Crystal	System	Method	Remark	Result
α-cristobalite SiO₂(101) slab with 4.9 single Si–OH groups per square nanometer of surface	reaction O-AlMeCl* + OH → O-AlCl(CH2)* + H2O (hydrogen abstraction by a radical; following O-H* + AlMe2Cl → O-AlMeCl* + CH4; the grafted Al is bonded to one O and one OH of the surface), slab area 1.63 nm² per cell	rev-vdW-DF2//r²SCAN+rVV10	not checked against measurements; no saddle was found	effective barrier with desorption included (largest climb from any state to a later one along the reaction path) 0.36 eV
bare Co(0001)	C atom (bonded to 2 H, N and C; one of 3 alike) of intact adsorbed NEt3, coverage 1.19 per nm²	PBEsol ΔSCF on r²SCAN+rVV10 geometries	its lab check passed, but had no case like this; the hole is probably overscreened in this small cell	EB(C 1s) (EF = 0, calibrated to one experimental line) 285.83 eV